First-principles data

1. zinc blende aluminum antimonide, Hᵢ, charge state -1: r²SCAN interatomic distance r between H and its 2nd–5th closest Sb atoms 3.16 Å, H–Sb stretching force constant for the 2nd to 5th nearest Sb atoms 0.7 eV/Å², interatomic distance r(H–Sb) to the 6th closest Sb atom 3.50 Å, H–Sb stretching force constant for the 6th nearest Sb atom 0.1 eV/Å²